DFT results

| Crystal | Space group | Functional | Remark | Result | experimental value |
|---|---|---|---|---|---|
| ordered Ti3Ge0.5Si0.5 | P-6m2 | DFT-PBEsol | doubtful: the cell is unstable against strain in DFT | single-crystal elastic constant C11 -70.87 GPa; single-crystal elastic constant C12 398.9 GPa; single-crystal elastic constant C13 90.35 GPa; single-crystal elastic constant C33 260.1 GPa; single-crystal elastic constant C44 58.62 GPa | - |
| Au | - | rSCAN | - | calculated energy band gap 0.00 eV | band gap 0 eV (a metal, no gap) |
| C2CrMoTaV | P4mm | MACE-MPA-0 (machine-learned potential) | - | Voigt–Reuss–Hill shear modulus 147.3 GPa; Hill-averaged Young's modulus 379.3 GPa; single-crystal elastic constant C11 512.0 GPa; single-crystal elastic constant C12 272.3 GPa; single-crystal elastic constant C13 139.7 GPa; single-crystal elastic constant C33 556.5 GPa | - |
| CV2 | P-3m1 | AM05 | - | D(E) averaged from about 0.2 eV below to about 0.2 eV above E_F 0.550 states/eV per atom | - |